Simulation summary

transition-state theory on HSE06-D3(BJ)//r2SCAN+rVV10 run on Cl/Si0.5Ge0.5(100)-(2×1) at a coverage of one Cl on each dimer atom, etch step (*Ge)(*Si)(*SiCl)GeCl + HCl(g) → (*Ge)(*SiCl)GeCl2 + *SiH (HCl breaking the Ge-Si back bond), at the Ge that starts bonded to Cl at 2.16, Si at 2.41, Si at 2.47 and Ge at 2.44 Å, whose 2.41 Å bond breaks, 1.22 nm² cell (remark: r2SCAN+rVV10 missed its lab check on barriers; a higher saddle may lie on the way; a lower path may exist; one random arrangement of the alloy; other bonds change too) finished: log base 10 of the number of barrier crossings per second per open site from the gas at 25 °C and 1 Torr = -28.1, log base 10 of the number of barrier crossings per second per open site from the gas at 250 °C and 1 Torr = -14.9, log base 10 of the number of barrier crossings per second per open site from the gas at 600 °C and 1 Torr = -7.7, base-10 logarithm of the first-order rate constant in s⁻¹ for reaction of the adsorbed reactant at 25 °C = -22.0, base-10 logarithm of the first-order rate constant in s⁻¹ for reaction of the adsorbed reactant at 250 °C = -7.9